{"formula": "orthorhombic CuGeO3", "case": "-0.5% biaxial strain parallel to (001)", "xc": "HSE06+D3(BJ)", "remark": "not the ground state", "total magnetic moment per atom [μB/atom]": 0.20}
{"formula": "MgCu2-type Co2La", "xc": "r²SCAN", "total magnetic moment per atom [μB/atom]": 0.52}
{"formula": "In2CrY6N3", "sg": "C2/m", "xc": "r²SCAN", "total magnetic moment per atom [μB/atom]": 0.41}
{"formula": "Co2MnMg", "sg": "P4/mmm", "case": "-1.5% biaxial strain parallel to (001)", "xc": "HSE06", "remark": "doubtful: it relaxed to a cell whose proportions differ from the given one's by over 8%", "total magnetic moment per atom [μB/atom]": 1.91}
{"formula": "MnPd2Ga", "sg": "Fm-3m", "xc": "r²SCAN+rVV10", "total magnetic moment per atom [μB/atom]": 1.09}
{"formula": "FeMgF6", "sg": "R-3", "case": "biaxially strained by +2.4% in the (0001) plane, cell otherwise fixed", "xc": "OFR2", "total magnetic moment per atom [μB/atom]": 0.50}
{"formula": "Ni3Co", "sg": "R-3m", "xc": "LDA", "total magnetic moment per atom [μB/atom]": 0.84, "experiment": "Co0.25Ni0.75 (alloy, fcc, Fm-3m): saturation moment per atom = 0.876 μB (298 K)"}
{"formula": "Ni5Pd", "sg": "P-6m2", "xc": "r²SCAN", "total magnetic moment per atom [μB/atom]": 0.65}